{"formula": "LaLuCu2O2Te2", "sg": "P4mm", "xc": "DFT-HSE06", "E_f [eV per atom]": -2.0}
{"formula": "CaCuTeF", "sg": "P4/nmm", "case": "-1.5% biaxial strain in the (001) plane", "xc": "DFT-HSE06", "average volume per atom [Å3/atom]": 19}
{"formula": "CsCl-type PdIn", "case": "[110] axis strained uniaxially by -0.8%", "xc": "SevenNet-l3i5 (machine-learned potential)", "remark": "without LO-TO splitting", "highest phonon wavenumber at q = 0 (without LO–TO splitting) [cm-1]": 126}
{"formula": "NaAcSbH", "sg": "P-6m2", "case": "+2% uniaxial strain along [0001]", "xc": "DFT-r2SCAN", "calculated band-gap energy [eV]": 1.3}
{"formula": "Sc2ZrPt3", "sg": "Immm", "xc": "DFT-PBEsol", "electronic density of states near the Fermi level (within about 0.4 eV) [states/eV per atom]": 0.505}
{"formula": "AuCuGa4", "sg": "P4/mmm", "xc": "DFT-r2SCAN", "bulk resistivity at room temperature [μΩ-cm]": 11}
{"formula": "ZnTe", "sg": "P6422", "case": "+4.5% shear deformation between [0001] and [1-100]", "xc": "bond-order (force field)", "remark": "doubtful: it relaxed to a cell whose proportions differ from the given one's by over 8%", "elastic strain energy [meV/atom]": 4.075, "τ [GPa]": 1.185}
{"formula": "Cs2Na2OIBr", "sg": "I4mm", "xc": "DFT-PBEsol", "E_f [eV per atom]": -1.5}
{"formula": "cubic perovskite BaMoO3", "sg": "Pm-3m", "case": "[111] axis strained uniaxially by -3%", "xc": "DFT-r2SCAN", "average volume per atom [Å3/atom]": 13}
{"formula": "Cu2SiSTeSe", "sg": "P21", "xc": "DFT-PBEsol", "average volume per atom [Å3/atom]": 21}
{"formula": "cubic perovskite KZnF3", "case": "(001)-plane biaxial strain: +3%", "xc": "DFT-HSE06", "calculated band-gap energy [eV]": 6.0}
{"formula": "NbVO5", "sg": "P21/m", "xc": "HSE06+D3(BJ)", "remark": "doubtful: it includes the strain energy of another functional's geometry", "energy relative to the composition-weighted average of V2O5 and Nb2O5 in their P21/m forms [meV/atom]": 39.44}
{"formula": "BaSrZn4", "sg": "P6/mmm", "xc": "rMS-RPBEl", "electronic density of states near the Fermi level (within about 0.2 eV) [states/eV per atom]": 0.783}
{"formula": "CsK2Br3", "sg": "P-3m1", "xc": "DFT-r2SCAN", "orientationally averaged effective hole mass (harmonic average) [m0]": 1.609}
{"formula": "Li5VO5", "sg": "C2/m", "xc": "DFT-r2SCAN", "remark": "doubtful", "orientationally averaged effective hole mass (harmonic average) [m0]": 1.500}
{"formula": "PtAg5", "sg": "P-6m2", "xc": "DFT-HSE06", "remark": "doubtful: it includes the strain energy of another functional's geometry", "E_f [eV per atom]": 0.0}
{"formula": "Zr3In2Ga", "sg": "P4/mmm", "xc": "DFT-PBEsol", "incompressibility [GPa]": 108}
{"formula": "Pb5SnS4Se2", "sg": "P-3m1", "xc": "DFT-PBEsol", "frequency of the lowest Γ-point optical mode (negative values denote imaginary frequencies) [cm-1]": 24.57}
{"formula": "KMgCdInSe2S2", "sg": "C2", "xc": "DFT-r2SCAN", "static dielectric constant": 8}
{"formula": "Au3AgZn4", "sg": "R-3m", "case": "10 GPa", "xc": "MACE-MPA-0 (machine-learned potential)", "frequency of the lowest Γ-point optical mode (negative values denote imaginary frequencies) [cm-1]": 50.84}
{"formula": "ZnAl2SnN4", "sg": "I-4", "case": "in the unit cell of ZnGa2SnN4", "xc": "DFT-HSE06", "calculated band-gap energy [eV]": 2.8}
{"formula": "stannite Cu2ZnGeS4", "sg": "I-42m", "xc": "SevenNet-l3i5 (machine-learned potential)", "E_f [eV per atom]": -0.5}
{"formula": "YPt3P", "sg": "P4mm", "xc": "DFT-PBEsol", "frequency of the lowest Γ-point optical mode (negative values denote imaginary frequencies) [cm-1]": 78.32}
{"formula": "B2NAs", "sg": "I-42d", "xc": "GFN1-xTB (tight binding)", "calculated band-gap energy [eV]": 2.4}